First-principles data

compound; symmetry; theory; result
C14H17N5; P-1; r2SCAN + SOC; "VB spin splitting 0.00 meV; k-linear spin-splitting coefficient of the valence band 0.00 eV Å; conduction band spin-splitting energy 0.00 meV; conduction-band spin-splitting coefficient α 0.00 eV Å"
Ba5B4O10F2; C2/c; r²SCAN; C46 -4.6 GPa
Sr2CuF7; C2/c; r²SCAN; "electric field gradient V_zz at Sr -3.87 ×10²¹ V/m²; strontium electric field gradient (EFG) asymmetry parameter 0.96; Sr quadrupolar coupling constant C_Q (absolute value) 28.5 MHz; frequency of the uppermost Sr NQR line 4.38 MHz; electric field gradient V_zz at Cu -29.5 ×10²¹ V/m²; copper electric field gradient (EFG) asymmetry parameter 0.04"
BaPd2Sb; Pmmn; r2SCAN+rVV10; "intensity reflection coefficient at 450 nm 36 %; intensity reflection coefficient at 550 nm 44 %; intensity reflection coefficient at 633 nm 42 %; intensity reflection coefficient at 650 nm 42 %"